Formula  System  Theory  Remark  Result
amorphous InGaZnO_x (In/Ga/Zn molar ratio 3/2/1)  O atom (neighbours Ga at 2.00 Å (which has 5 O), In at 2.06 Å (6 O), In at 2.11 Å (6 O), In at 2.20 Å (6 O)), undefected host, quenched structure no. 2, broadening width 1 eV, energies corrected to reproduce the experimental peak in ZnO  r2SCAN with half a core hole  not checked against measurements; a learned potential made the glass  O K-edge σ_abs at peak 1 of 2 0.88 Mb; cross section at the 2nd of 2 maxima in the O K-edge NEXAFS 1.02 Mb
low-density amorphous InGaZnO4 (5.24 g/cm³)  O atom (neighbours Ga at 1.75 Å (which has 3 O), Ga at 1.90 Å (4 O), Zn at 1.96 Å (4 O); 2.95 Å from the defect) at an O vacancy (charge +2; the missing O was bonded to 2 In and 1 Ga; nearest metals In at 2.4 Å, Ga at 2.5 Å, In at 2.6 Å, Ga at 3.2 Å and In at 3.4 Å), broadening = 1 eV, energy calibrated to expt. ZnO peak  r2SCAN with a full core hole  not checked against measurements; a learned potential made the glass  O K-edge σ_abs at peak 1 of 4 0.51 Mb; cross section at the 2nd of 4 maxima in the O K-edge NEXAFS 0.78 Mb; O K-edge XANES peak cross-section (peak 3 of 4) 0.71 Mb; O K-edge NEXAFS peak height (absolute cross section, 4th of 4 peaks) 1.04 Mb
amorphous InGaZnO_x (In/Ga/Zn molar ratio 1/4/1)  O atom (neighbours Ga at 1.83 Å (which has 4 O), Ga at 1.85 Å (4 O), In at 2.24 Å (5 O); 2.34 Å from the defect) at an O vacancy (charge +2; the missing O was bonded to 2 Ga and 1 Zn; nearest metals Ga at 2.1 Å, Ga at 2.4 Å, Ga at 2.8 Å, Ga at 3.0 Å and Zn at 3.2 Å), broadening = 1 eV, energy calibrated to expt. ZnO peak  r2SCAN with a full core hole  not checked against measurements; a learned potential made the glass  O K-edge σ_abs at peak 1 of 2 1.05 Mb; cross section at the 2nd of 2 maxima in the O K-edge NEXAFS 0.93 Mb
amorphous In-Ga oxide (In:Ga = 1:1)  O atom (neighbours Ga at 1.82 Å (which has 4 O), In at 2.07 Å (5 O), In at 2.09 Å (6 O)), defect-free, quenched sample 7, 1 eV broadening, energy scale calibrated to ZnO's measured peak  LAK with a full core hole on r2SCAN geometries  not checked against measurements; a learned potential made the glass  O K-edge σ_abs at peak 1 of 3 0.93 Mb; cross section at the 2nd of 3 maxima in the O K-edge NEXAFS 0.80 Mb; O K-edge XANES peak cross-section (peak 3 of 3) 0.37 Mb
amorphous indium-gallium oxide (2:1 In:Ga)  O atom (neighbours In at 2.08 Å (which has 5 O), In at 2.13 Å (6 O), In at 2.27 Å (6 O), In at 2.47 Å (7 O)), undefected host, quenched structure no. 8, broadening width 1 eV, energies corrected to reproduce the experimental peak in ZnO  r2SCAN with a full core hole  not checked against measurements; a learned potential made the glass  O K-edge σ_abs at peak 1 of 3 1.09 Mb; cross section at the 2nd of 3 maxima in the O K-edge NEXAFS 0.74 Mb; O K-edge XANES peak cross-section (peak 3 of 3) 0.38 Mb
amorphous indium-zinc oxide (1:5 In:Zn)  O atom (neighbours Zn at 1.91 Å (which has 4 O), Zn at 1.96 Å (3 O), Zn at 2.03 Å (4 O), In at 2.16 Å (5 O); 2.51 Å from the defect) at an O vacancy (charge 0; the missing O was bonded to 1 In and 3 Zn; nearest metals Zn at 1.7 Å, Zn at 1.7 Å, Zn at 1.7 Å, In at 2.5 Å and In at 3.4 Å), broadening = 1 eV, energy calibrated to expt. ZnO peak  r2SCAN with half a core hole  not checked against measurements; a learned potential made the glass  O K-edge σ_abs at peak 1 of 2 0.90 Mb; cross section at the 2nd of 2 maxima in the O K-edge NEXAFS 1.29 Mb
amorphous indium-gallium oxide (1:5 In:Ga)  O atom (of a hydroxyl; neighbours Ga at 1.87 Å (which has 4 O), Ga at 1.99 Å (5 O); H at 0.969 Å; 0.97 Å from the defect) at interstitial H (charge +1; as a hydroxyl; nearest metals Ga at 2.4 Å, Ga at 2.5 Å, Ga at 2.6 Å, Ga at 3.0 Å and Ga at 3.4 Å), broadening = 1 eV, energy calibrated to expt. ZnO peak  LAK with a full core hole on r2SCAN geometries  not checked against measurements; a learned potential made the glass  O K-edge σ_abs at peak 1 of 2 1.66 Mb; cross section at the 2nd of 2 maxima in the O K-edge NEXAFS 0.78 Mb
amorphous In-Zn oxide (In:Zn = 5:1)  O atom (neighbours In at 2.08 Å (which has 6 O), In at 2.17 Å (6 O), In at 2.28 Å (5 O), In at 2.29 Å (6 O)), defect-free, quenched sample 7, 1 eV broadening, energy scale calibrated to ZnO's measured peak  LAK with a full core hole on r2SCAN geometries  not checked against measurements; a learned potential made the glass  O K-edge σ_abs at peak 1 of 2 1.22 Mb; cross section at the 2nd of 2 maxima in the O K-edge NEXAFS 0.82 Mb